DFT results

Rb2In2(Te4O10)(TeO3)2 [P-1, no. 2], indium on the rubidium site; DD-RSH-CAM (remark: further charges may be stable); transition level above valence band (+2/+1) 2.55 eV; transition level below conduction band (+2/+1) 3.19 eV; transition level above valence band (+1/0) 2.56 eV; transition level below conduction band (+1/0) 3.17 eV
MgZn2S3 [Imm2], (010) surface, ending in ZnS over MgS, from the bulk band edges; r2SCAN; electron affinity 3.60 eV